Computed values

* InMnO$_3$ in P2$_1$/m: r2SCAN+U E$_{hull}$ 66 meV atom⁻¹, density ρ 6.12 g/cm3
* Ag$_2$F$_7$GaMg in Imma: r2SCAN ΔE(VB1–VB2) 0.00 eV
* Pd5PtAl6 in Immm: r2SCAN Pd 4d electron count per atom (filled states) 9.4, centroid of the occupied Pd 4d PDOS (E$_F$ = 0) -4.13 eV, Pt 5d electron count per atom (filled states) 9.1, centroid of the occupied Pt 5d PDOS (E$_F$ = 0) -4.42 eV, Al 3p electron count per atom (filled states) 2.2, centroid of the occupied Al 3p PDOS (E$_F$ = 0) -4.51 eV
* Ca$_2$Ga$_7$Pt in P-4m2: r2SCAN mean atoms-in-molecules (AIM) charge on Ca 1.41 e, mean atoms-in-molecules (AIM) charge on Pt -1.29 e, mean atoms-in-molecules (AIM) charge on Ga -0.22 e
* C$_9$H$_{18}$B$_{10}$ in P-1: r2SCAN+rVV10 ΔE(VB1–VB2) 0.00 eV
* CeNi$_2$Zn in P6$_3$/mmc: r2SCAN d$_{NN}$(Ni–Zn) 2.49 Å, d$_{NN}$(Ce–Ni) 2.86 Å, d$_{NN}$(Ce–Zn) 2.97 Å
* tetragonal Ruddlesden-Popper Hf$_2$O$_7$Sr$_3$ in I4/mmm: HSE06 computed E$_g$ (direct) 5.48 eV, computed energy gap including spin-orbit interaction 5.25 eV, computed spin-orbit-corrected direct band-gap energy 5.40 eV
* Br$_2$ILa$_2$ in C2/m: r2SCAN+rVV10 atomic volume 33.2 Å^3/atom
* Al$_2$Br$_8$CsRb in R-3: r2SCAN+rVV10 formation energy per atom -1.60 eV/atom
* K2MgNpO6 in Fm-3m: r2SCAN average atomic basin volume of potassium from Bader analysis 16.7 Å^3, average atomic basin volume of magnesium from Bader analysis 4.8 Å^3, average atomic basin volume of neptunium from Bader analysis 12.7 Å^3, average atomic basin volume of oxygen from Bader analysis 14.3 Å^3
* SrCo4As12 in Im-3: r2SCAN Co 3d electron count per atom (filled states) 7.9, centroid of the occupied Co 3d PDOS (E$_F$ = 0) -2.57 eV, As 4s electron count per atom (filled states) 1.7, centroid of the occupied As 4s PDOS (E$_F$ = 0) -11.76 eV, As 4p electron count per atom (filled states) 3.4, centroid of the occupied As 4p PDOS (E$_F$ = 0) -4.38 eV
* Cl$_6$CuFr$_2$Sc in Fm-3m: r2SCAN+rVV10 E$_{hull}$ 32 meV atom⁻¹, density ρ 4.85 g/cm3, formation enthalpy with spin-orbit coupling -2.095 eV/atom
* Br$_6$CeNa$_3$ in R3: r2SCAN+U DOS effective mass m$_d$* of the conduction band 35 m0, conduction band effective density of states N$_c$ at 300 K 5.1e+21 cm^-3, energy of the next same-spin conduction band above the lowest conduction band 0.00 eV, energy offset to the CBM of the other spin channel 0.85 eV, m*$_{DOS}$,h 24 m0, effective density of states in the valence band at 300 K 3e+21 cm^-3
* In$_2$IrRh in Fm-3m: r2SCAN plasma energy ħω_p 4.98 eV, rms band velocity at the Fermi level 5.12 ×10⁵ m/s, product of electrical resistivity ρ and carrier mean free path λ 14.1 ×10⁻¹⁶ Ω m²
* Ba$_8$GaZn$_2$ in C2/m: r2SCAN Ba 5p electron count per atom (filled states) 6.0, centroid of the occupied Ba 5p PDOS (E$_F$ = 0) -14.45 eV, Zn 3d electron count per atom (filled states) 10, centroid of the occupied Zn 3d PDOS (E$_F$ = 0) -7.01 eV, Ga 4s electron count per atom (filled states) 1.7, centroid of the occupied Ga 4s PDOS (E$_F$ = 0) -5.45 eV
* FeNiP in P4/nmm: r2SCAN optical absorption per unit volume of a small spherical particle in water between 400 and 700 nm 14 μm²/μm³, optical absorption per unit volume of a small spherical particle in water between 700 and 1350 nm 3.3 μm²/μm³